Calculated properties

crystal  case  method  remark  ΔE_pen of the molecule through the layer, relative to the free gas-phase molecule [eV]
MoI4 on Si-terminated tetragonal MoSi2(112) in the presence of preadsorbed chlorine (8.1 × 10¹⁴ atoms/cm²)  1.24 nm² cell  optB88-vdW//rev-vdW-DF2  the layer has a lower arrangement that the search missed; may include a further rebuilding of the surface; a rough estimate, and no saddle; the path's top lies elsewhere  0.66